Zn2STe [R3m], (11-20) surface, 4.0 Å film / HSE06@PBE / theoretical E_gap: 3.61 eV; vs observed: bulk ZnS0.5Te0.5 (alloy): band gap 2.36 eV
Cd2Zn3S3Se2(100) surface [Imm2, no. 44], thickness t = 4.0 Å / HSEsol+SOC / theoretical E_gap: 3.17 eV
V3Mo4(100) surface [I4/mmm, no. 139], thickness t = 4.6 Å / r2SCAN+SOC / theoretical E_gap: 0.00 eV
MnNiSTe [R3m, no. 160] / TASK (remark: doubtful) / theoretical E_gap: 0.00 eV
TiNbWAl(110) surface [F-43m, no. 216], thickness t = 11.2 Å / DFT (PBEsol) / theoretical E_gap: 0.00 eV
SiGe7 [Amm2, no. 38] / PBE0 (remark: doubtful: the run may have ended in a false, metastable or unconverged electronic or spin state) / theoretical E_gap: 0.00 eV
LaInSe2 [Pmc21, no. 26] / r2SCAN0 / theoretical E_gap: 1.17 eV
Sr2Au3Al6(10-10) surface [P-62m, no. 189], thickness t = 20.6 Å / HSE06 hybrid DFT / theoretical E_gap: 0.00 eV
MgCu4P2(001) surface [P42/mnm, no. 136], thickness t = 5.6 Å / DFT (PBEsol) / theoretical E_gap: 0.00 eV
Hf2ZrTiSe8 [C2/m, no. 12], isolated sheet, 2L / DFT-LDA (remark: doubtful: the gap is so narrow that the bands may be crossed or inverted) / theoretical E_gap: 0.02 eV
FeIrGa(10-10) surface [P-62m, no. 189], thickness t = 16.4 Å / DFT-LDA / theoretical E_gap: 0.00 eV
AgSn2Se3(010) surface [Immm, no. 71], thickness t = 5.7 Å / DFT (PBEsol) / theoretical E_gap: 0.00 eV